We ran DFT (PBEsol) on Sc$_2$Zn in I4/mmm, tetragonal (remark: without LO-TO splitting) and found that its ω$_{max}$(Γ) is 187 1/cm.

We ran r2SCAN meta-GGA on CuSn$_2$GaO$_4$ in C2/m, monoclinic (+3% uniaxial strain along [001]) and found that its mean atomic volume is 14.4 Å³/atom.

When PtSi$_4$C$_4$Sn in P3m1, trigonal (+1.5% biaxial strain in the (11-20) plane, other dimensions held) is calculated with DFT (PBEsol), the DOS near E$_F$ (about ±0.2 eV) is 0.153 states/eV per atom, the total energy per atom referenced to zero strain is 7.802 meV atom⁻¹ and the avg. in-plane stress (+ = tension) is 6.484 GPa.

When HfMoSi2C4 in P3m1 is calculated with DFT (PBEsol), the mean atomic volume is 12.1 Å³/atom.